{"compound": "TiRu2Ge", "space_group": "Fm-3m", "system": "(110) surface, 6.4 Å film", "method": "DFT-HSE06", "remark": "doubtful: it includes the strain energy of another functional's geometry", "surface energy [J m⁻²]": 2.7}
{"compound": "monoclinic Y6C2NTe3", "space_group": "No. 12", "system": "(010)-oriented surface, film 11.3 angstroms in thickness", "method": "PET-OMAD-S (machine-learned potential)", "surface energy [J m⁻²]": 1.2}
{"compound": "tetragonal CdSn2Te3", "space_group": "No. 139", "system": "(100)-oriented surface, film 8.8 angstroms in thickness", "method": "OFR2", "remark": "doubtful: it includes the strain energy of another functional's geometry", "surface energy [J m⁻²]": 0.3}
{"compound": "TaPd2Cu", "space_group": "P4/mmm", "system": "(110) surface, 10.0 Å film", "method": "sX-LDA", "remark": "doubtful: it includes the strain energy of another functional's geometry", "surface energy [J m⁻²]": 1.8}
{"compound": "SrRuGe3", "space_group": "P63/mmc", "system": "(11-20) surface, 12.3 Å film", "method": "DFT-r2SCAN", "surface energy [J m⁻²]": 1.0}
{"compound": "monoclinic Ta3TiC3Si", "space_group": "No. 8", "system": "(010)-oriented surface, film 6.1 angstroms in thickness", "method": "DFT-r2SCAN", "surface energy [J m⁻²]": 2.7}
{"compound": "rhombohedral ordered In0.75Ga0.25P0.5Sb0.5", "space_group": "No. 160", "system": "(11-20)-oriented surface, film 4.3 angstroms in thickness", "method": "DFT-r2SCAN", "surface energy [J m⁻²]": 0.4}
{"compound": "tetragonal Ba2CoN2", "space_group": "No. 139", "system": "(001)-oriented surface, film 12.7 angstroms in thickness", "method": "DFT-r2SCAN", "remark": "doubtful", "surface energy [J m⁻²]": 0.5}
{"compound": "orthorhombic HfNiGe2", "space_group": "No. 31", "system": "(100)-oriented surface, film 3.9 angstroms in thickness", "method": "PET-OMAD-S (machine-learned potential)", "surface energy [J m⁻²]": 1.3}
{"compound": "RhCoNiAl3", "space_group": "P4mm", "system": "(110) surface, 6.2 Å film", "method": "BEEF-vdW", "remark": "doubtful: it includes the strain energy of another functional's geometry", "surface energy [J m⁻²]": 1.8}
{"compound": "Pb4CdS3Se2", "space_group": "R3m", "system": "(11-20) surface, 6.2 Å film", "method": "DFT-r2SCAN", "remark": "doubtful: the cell's symmetry or starting geometry may have kept it from a lower structure", "surface energy [J m⁻²]": 0.5}
{"compound": "rhombohedral Mg8LaSb6", "space_group": "No. 148", "system": "(11-20)-oriented surface, film 8.1 angstroms in thickness", "method": "DFT-PBEsol", "surface energy [J m⁻²]": 0.7}
{"compound": "tetragonal Ca2RhN2", "space_group": "No. 139", "system": "(001)-oriented surface, film 18.4 angstroms in thickness", "method": "DFT (LDA)", "remark": "doubtful: it includes the strain energy of another functional's geometry", "surface energy [J m⁻²]": 1.0}
{"compound": "orthorhombic Zr3CoGe2", "space_group": "No. 62", "system": "(100)-oriented surface, film 10.6 angstroms in thickness", "method": "HSEsol", "remark": "doubtful: it includes the strain energy of another functional's geometry", "surface energy [J m⁻²]": 1.9}
{"compound": "trigonal MnNi3Zn2", "space_group": "No. 164", "system": "(10-10)-oriented surface, film 3.5 angstroms in thickness", "method": "DFT-HSE06", "remark": "doubtful: it includes the strain energy of another functional's geometry", "surface energy [J m⁻²]": 1.8}
{"compound": "hexagonal Au2CuSn3", "space_group": "No. 182", "system": "(11-20)-oriented surface, film 3.7 angstroms in thickness", "method": "DFT-r2SCAN", "surface energy [J m⁻²]": 0.6}
{"compound": "tetragonal MnCo4", "space_group": "No. 87", "system": "(101)-oriented surface, film 8.7 angstroms in thickness", "method": "DFT-PBEsol", "surface energy [J m⁻²]": 3.4}
{"compound": "trigonal Ti2N", "space_group": "No. 162", "system": "(11-20)-oriented surface, film 10.2 angstroms in thickness", "method": "DFT-r2SCAN", "surface energy [J m⁻²]": 2.8}
{"compound": "hexagonal CaSb", "space_group": "No. 194", "system": "(10-10)-oriented surface, film 8.2 angstroms in thickness", "method": "DFT-r2SCAN", "remark": "doubtful: the cells may differ in a second way, such as a distortion that only some of them made, so their differences needn't come from the stated change", "surface energy [J m⁻²]": 0.5}
{"compound": "rhombohedral CdZn2S2Se", "space_group": "No. 160", "system": "(11-20)-oriented surface, film 7.9 angstroms in thickness", "method": "DFT-r2SCAN", "surface energy [J m⁻²]": 0.3}
{"compound": "tetragonal V5WRu4", "space_group": "No. 123", "system": "(110)-oriented surface, film 6.3 angstroms in thickness", "method": "BEEF-vdW", "remark": "doubtful: it includes the strain energy of another functional's geometry", "surface energy [J m⁻²]": 2.6}
{"compound": "Au4Si", "space_group": "C2221", "system": "(001) surface, 11.7 Å film", "method": "HSE12s", "remark": "doubtful: it includes the strain energy of another functional's geometry", "surface energy [J m⁻²]": 0.9}
{"compound": "orthorhombic ZrCoSi", "space_group": "No. 62", "system": "(100)-oriented surface, film 12.8 angstroms in thickness", "method": "DFT-r2SCAN", "surface energy [J m⁻²]": 2.4}
{"compound": "rhombohedral Y2BiTe", "space_group": "No. 166", "system": "(11-20)-oriented surface, film 6.6 angstroms in thickness", "method": "DFT-r2SCAN", "surface energy [J m⁻²]": 0.9}